DFT results

DFT-HSE06 predicts that Ti substituting for V in VInF3 in Pm-3m (1 in 6) has a computed largest spacing between adjacent energy levels near the Fermi level of 1.237 eV, a computed HOMO-LUMO energy gap ΔEHL of 0.954 eV, a total spin magnetic moment of the cell of 1 Bohr magnetons and a largest local spin magnetic moment μ_spin of 2.449 Bohr magnetons.

SG4 predicts that the (101) surface plane of Ga10PdSr2 in I4/mmm (thickness t = 12.9 Å) has an electron work function of 3.85 eV.

DFT (LDA) gives the (110) surface of Ti3Nb2Ru5 in P4/mmm (8.7 Å film) an electron work function of 4.31 eV.

EAM (force field) predicts that TiPdNiAu in I-4m2 has a cell volume per atom of 15.4 Å³ per atom.